formula	system	functional	remark	result
bare W(110)	reaction HfCp(NMe2)3 → Hf(C5H5)(NMe2)2* + NMe2* (HfCp(NMe2)3 = (cyclopentadienyl)tris(dimethylamido)hafnium) at a full inhibitor layer of HCOOH (bound by HCOOH → CHO2* + ½ H2; 7.4 per nm²), 1.48 nm² cell, gas at 10 Pa	transition-state theory on rev-vdW-DF2//r2SCAN+rVV10	not checked against measurements; from a constrained structure, not a true saddle; the final products' energy is unknown; the inhibitors move aside, over an unknown barrier; with estimated vibrations	log10 of the site-normalized net reaction rate in s⁻¹ at 150 °C, with competing channels neglected -55.8; log10 of the site-normalized net reaction rate in s⁻¹ at 250 °C, with competing channels neglected -46.5; log10 of the site-normalized net reaction rate in s⁻¹ at 350 °C, with competing channels neglected -40.1
decomposition of surface-bound CH₃O to surface-bound CH₃ and oxygen adatom on Mo(110)	-	rev-vdW-DF2	not checked against measurements	energy change of the surface reaction, each species adsorbed on its own -1.51 eV
diamond-cubic Ge	nickel interstitial, neutral charge state	HSE06	rough, as an atom is too loosely held to be harmonic	radial force constant kr between Ni and each of its 6 nearest Ge neighbours 3.1 eV/Å²
amorphous InGaZnO4 (cooled at 270 K/ps)	Zn atom (bonded to 4 O at 1.90 to 2.04 Å), defect-free, quenched sample 6	HSE06 on r2SCAN geometries	such values missed their lab check; a learned potential made the glass	⁶⁷Zn NQCC (C_Q) 19.0 MHz
amorphous mixed oxide of indium, gallium and zinc in the atomic proportions 5:1:6	In atom (neighbours O at 2.03, 2.09, 2.10, 2.16 and 2.37 Å; nearest metal In at 3.09 Å; 2.66 Å from the defect) at interstitial H (charge +1; as a hydroxyl; nearest metals In at 2.6 Å, In at 2.6 Å, In at 2.7 Å, In at 2.8 Å and Zn at 3.5 Å)	r²SCAN	such values missed their lab check, which had only other elements; a learned potential made the glass; includes a lasting rearrangement of the glass	¹¹⁵In quadrupole coupling C_Q (eQV_zz/h) -268 MHz; asymmetry ηQ of the quadrupole coupling tensor 0.49
TiN(001)/a-HfO₂/TiN(001) MIM structure	Ti atom (bonded to 1 O at 2.05 Å and 5 N at 2.08 to 2.12 Å; bonded to the added O; 2.1 Å into the electrode from the electrode's outer plane) at O on N's site (in the electrode's outer plane) in a stack	r2SCAN ΔSCF	atoms' shifts narrowly missed their lab check; one small model of the interface; the stack has a lower, rebuilt form	Ti 2p chemical shift relative to the same atom in the absence of the defect 0.13 eV
bare W(110) versus amorphous HfO2 with 6.7 OH per nm²	initial uptake of tetrakis(dimethylamido)hafnium after the inhibitor trimethoxy(phenyl)silane (100 Pa; a layer with a one-molecule gap in each cell wherever it stays), precursor at 10 Pa	transition-state theory on rev-vdW-DF2//r2SCAN+rVV10 (no better than guessing on published processes)	this method missed its lab check on sticking probabilities; first steps on ideal surfaces, not a film's selectivity; one patch of a glass that a learned potential made; this approach missed its lab check on selectivity; uptake on HfO2 is rough; uptake on W(110) may be too high	log10 of the W(110)/HfO₂ uptake rate ratio at 250 °C 10.9; log10 of the W(110)/HfO₂ uptake rate ratio at 350 °C 10.6
tetragonal GeO₂	vacancy-mediated silicon diffusion on the germanium sublattice, path: the lowest for long-range travel along one line, charge -4	GGA-PBEsol	a rival form or path lies close; not checked against measurements	activation volume for migration (positive when the barrier increases with pressure) 6.3 Å3; biaxial strain sensitivity of the activation energy for migration, (001) plane, tension positive -158 meV/%; dE_m/dε (uniaxial stress ∥ [100], tensile ε > 0) -39 meV/%
the reaction NH3* + I* → NH2* + HI* on Ru(0001)	-	harmonic transition-state theory on optB88-vdW//rev-vdW-DF2	the same calculation in rev-vdW-DF2 missed its lab check on barriers; only an estimate, as no saddle converged	log10 of the forward rate constant in s⁻¹ at 200 °C, per site at unit coverages -9.5; log10 of the forward rate constant in s⁻¹ at 300 °C, per site at unit coverages -5.8; log10 of the forward rate constant in s⁻¹ at 400 °C, per site at unit coverages -3.2; log10 of the reverse rate constant in s⁻¹ at 300 °C, per site at unit coverages 12.1
m-HfO₂	complex formed by substitutional lanthanum on the hafnium site and an oxygen vacancy, charge -2, spin 1/2, on the O site with 3 Hf at a mean 2.08 Å, about C1 symmetry, nucleus: Hf with 7 O at 2.10 to 2.24 Å, 3.27 Å from the atom with the most spin	r2SCAN on HSE06 geometries	-	net spin within the atom's Voronoi cell 0.118 electrons
gaseous GeMe2Et	name: ethyldimethylgermanium	ωB97X-D3(BJ)	-	E_ZPE 3.768 eV
gaseous AlMe2(CH2tBu)	name: dimethyl(neopentyl)aluminium	ωB97M-V//ωB97X-D3(BJ)	-	VIE 9.13 eV; adiabatic ionization energy 8.18 eV